DFT results

With ωB97M-V//r2SCAN+rVV10, we obtain for the reaction Si-H* + SiMe3(NMe2) → Si-SiMe3* + HNMe2 (ligand exchange on a hydrogen-ended surface) on Si(111) terminated by one H atom per outermost Si atom (periodic surface cell, 1.15 nm²) (remark: not checked against measurements) a precursor-state adsorption energy before reaction (negative = bound) of -0.46 eV, a ΔE$_{rxn}$ from the separated reactants to the separated products of 0.16 eV, an energy change from separated reactants to products still adsorbed on the surface of -0.21 eV and a product desorption energy of 0.37 eV.
Calculations on the reaction O-H* + Hf(NEtMe)4 → O-Hf(NEtMe)3* + HNEtMe (first ligand exchange) on α-cristobalite SiO$_2$(101) surface with a single-silanol density of 4.9 nm⁻² (periodic surface cell, 1.63 nm²) with r2SCAN+rVV10 (remark: not checked against measurements) yield a precursor-state adsorption energy before reaction (negative = bound) of -1.25 eV and an energy of reaction from isolated reactants to isolated products, at the best site identified of -2.04 eV.
With RPBE//r2SCAN+rVV10, we obtain for the etch step (*Ge)(*GeH)GeF2 + HCl(g) → (*Ge)GeClF2 + *GeH2 (HCl breaking the Ge-Ge chain bond; once the site has reacted with 1 HF) on hydrogen-terminated germanium (110) with one Ge-H bond per top-layer atom (supercell cross-section 1.36 nm²) (remark: not checked against measurements) an adsorption energy of the pre-reaction complex (negative if exothermic) of -0.04 eV, an energy of the product state with respect to the non-interacting reactants of 0.93 eV and an energy of reaction from isolated reactants to product at the most favorable site sampled of 0.73 eV.
With HSE06-D3(BJ)//r2SCAN+rVV10, we obtain for the etch step HF(g) → F (on 1 Ga) + H (on 1 O) (HF splitting its H-F bond, starting over Ga and O) on fluorinated β-Ga2O3(010), with 2.9 terminal F and 8.7 bridging F per nm² (supercell cross-section 1.37 nm²) (remark: not checked against measurements; the surface is metastable, as it has a lower form) an adsorption energy of the pre-reaction complex (negative if exothermic) of -1.18 eV, an energy of the product state with respect to the non-interacting reactants of -0.38 eV and an energy of the same dissociation (from the separated reactants to its lowest product found, which may be bonded otherwise than in the equation) of -0.79 eV.
With HSE06-D3(BJ)//r2SCAN+rVV10 with a ωB97M-V cluster correction, we obtain for the etch step (*Ge)2(*GeCl)SiCl + HCl(g) → (*Ge)2SiCl2 + *GeHCl (HCl breaking the Si-Ge dimer bond) on Cl-terminated Si$_{0.5}$Ge$_{0.5}$(100)-(2×1) with one Cl per dimer atom (Si center, neighbors before reaction Cl (2.04 Å), Ge (2.38 Å), Ge (2.39 Å) and Ge (2.46 Å), scission of the 2.46 Å bond, 1.22 nm² cell) (remark: not checked against measurements; one random arrangement of the alloy) an adsorption energy of the pre-reaction complex (negative if exothermic) of -0.16 eV and an energy of the product state with respect to the non-interacting reactants of -0.17 eV.
Calculations on the reaction H2O(g) → OH* + H* (dissociative adsorption; OH goes to the Al rest atom and H to the Al adatom) at an adatom and the nearest rest atom (bare Al and bare Al) on clean AlN(0001)-2×2 with Al adatoms (1.00 nm² cell) with rev-vdW-DF2//r2SCAN+rVV10 (remark: not checked against measurements) yield an energy of adsorption of the unreacted species (exothermic taken as negative) of -1.67 eV and a ΔE from reactants at infinite separation to product of -2.57 eV.
Calculations on the ligand transfer F* + Ga(CH3)3 → CH3* + GaF(CH3)2, which hands CH3 to a top Al atom (originally bonded to 3 O and 3 F) on surface-fluorinated α-Al$_2$O$_3$(0001), 15.3 F nm⁻² (1.37 nm^2 surface supercell) with ωB97M-V//r2SCAN+rVV10 (remark: not checked against measurements) yield an adsorption energy of the unreacted molecule (negative = exothermic) of -0.42 eV.
Calculations on the reaction H(g) + Cl* → HCl(g) (abstraction by a radical) at a surface C atom on 4H-polytype SiC(000-1) otherwise covered by H (co-adsorbed H on an adjacent C, slab supercell with 0.98 nm² surface area per side) with ωB97M-V//r2SCAN+rVV10 with a CCSD(T) cluster correction (remark: not checked against measurements) yield a precursor-state adsorption energy before reaction (negative = bound) of 0.00 eV, a ΔE$_{rxn}$ from the separated reactants to the separated products of -0.76 eV, an energy change from separated reactants to products still adsorbed on the surface of -0.95 eV and a product desorption energy of 0.19 eV.
Calculations on the ligand transfer F* + SiCl4 → Cl* + SiFCl3, which hands Cl to a top Hf atom (originally bonded to 5 F and 3 O) on surface-fluorinated monoclinic HfO$_2$(-111) (F coverage: 18.3 atoms/nm²) (1.31 nm^2 surface supercell) with HSE06-D3(BJ)//r2SCAN+rVV10 (remark: not checked against measurements; the starting site has a lower form; the surface is metastable, as it has a lower form) yield an adsorption energy of the unreacted molecule (negative = exothermic) of -0.58 eV, a reaction energy with products still adsorbed, relative to the separated reactants of -0.26 eV and a ΔE (separated reactants → separated products, most stable surface structure found) of -0.16 eV.